First-principles data

Crystal	Symmetry	Functional	θ$_{D}$ from elastic constants [K]
Sc3AlSi2	Immm	LDA	564.6
Al$_{4}$N$_{2}$PSb	Pm, #6	PBEsol	467.8
Na3HCl2	P-3m1	PBEsol	318.5
CrAu3	Pm-3m	rVV10	159.5
ordered AlP$_{0.2}$Sb$_{0.8}$	R3m, #160	PBEsol	305.9
Hg2Ag3	C2/m	PBEsol	175.0
AuNaBa$_{2}$O$_{4}$	P4/mmm, #123	CAM-B3LYP	336.0
ZnCdSi2P3As	P1	PET-OMAD-S (machine-learned potential)	384.9
ordered In$_{0.75}$Al$_{0.25}$P$_{0.75}$Sb$_{0.25}$	R3m, #160	PBEsol	285.7
PtRu$_{7}$	Fmm2, #42	PBEsol	515.4
Ru$_{2}$VMg	P4/mmm, #123	PBEsol	440.9
ordered RbSe$_{0.75}$S$_{0.25}$	P3m1, #156	LDA	160.2
Sn$_{2}$Zr	Cmcm, #63	HSE06	310.1
In2Ga3AlSb6	Pmm2	PET-MAD-S 1.6 (machine-learned potential)	229.2
ZnCaSrTeO$_{6}$	Cm, #8	HSEsol+SOC	371.9
AuBaAs	P$\bar{6}$m2, #187	PBEsol	216.0
TaCoNi	Imma	SevenNet-l3i5 (machine-learned potential)	355.4
GaAgCl$_{3}$Br	P1, #1	HISS	82.65
ordered ScSe$_{0.5}$S$_{0.5}$	R$\bar{3}$m, #166	PBEsol	419.4
Ti3S	Cmcm	PBEsol	528.7
Ag$_{2}$LaMg	R$\bar{3}$m, #166	PBEsol	213.2
ordered Ba$_{0.25}$Sr$_{0.75}$S	P4/mmm, #123	r2SCAN	312.1
Hg$_{2}$Cd$_{3}$MgS$_{6}$	P3m1, #156	PBEsol	204.1
Na$_{3}$H$_{2}$F	Immm, #71	PBE0-1/3+SOC	498.2
VGeSb	I4mm, #107	N12	424.4
HgPb2I3Cl	Cm	MACE-MPA-0 (machine-learned potential)	69.64
Be$_{4}$MgS$_{2}$Se$_{3}$	R3m, #160	PBEsol	424.2
AuYSTe	R$\bar{3}$m, #166	PBEsol	155.3
HfCuGa	P-6m2	HSE06	375.5
Ca4Te3O	Pm-3m	PET-MAD-S 1.6 (machine-learned potential)	297.5
ordered La$_{3}$SbSe$_{1.5}$S$_{0.5}$	C2, #5	PBEsol	254.7
Al$_{2}$GaN$_{2}$As	P2$_{1}$, #4	PET-OMAD-S (machine-learned potential)	559.6